Q: What does HISS give for a zinc-vacancy complex in Si-I (total magnetic moment 1 μB for q = -1 and 2 μB for q = -2, metastable configuration at q = -2) (remark: it has rearranged away from the named sites; the spin is unsure)?
A: The ΔQ (-1/-2) is 20.99 amu^½ Å and the largest shift in atomic position between the relaxed -1 and -2 charge states is 2.53 Å.